Computed values

Q: What does DFT-HSE06 give for interstitial H next to interstitial H in ZrSiO4 (I41/amd) (charge -1, spin 1/2, about C1 symmetry, nucleus: O with 1 Si at 1.61 Å and 2 Zr at 2.22 to 2.23 Å, 2.23 Å from the atom with the most spin) (remark: this charge is never the stable one)?
A: The isotropic part of the ¹⁷O hyperfine tensor is 5.27 MHz, the ¹⁷O anisotropic HFCC A_aniso (A∥ = A_iso + 2A_aniso) is -0.86 MHz, the integrated spin magnetization in the atom's Voronoi volume is 0.021 electrons, the local s-channel spin population (PAW-sphere projection) is -0.001 electrons and the Np↑ − Np↓ in the atom's PAW sphere is -0.004 electrons.